Simulation summary

r2SCAN predicts that ScNb₂Al in P4/mmm (remark: without LO-TO splitting) has a highest optical phonon frequency at Γ of 344 cm⁻¹.

BEEF-vdW gives Mg₂ScSn in P4/mmm (at 4 GPa) a min. optical phonon freq. at Γ (imag. as negative) of 152.4 cm⁻¹.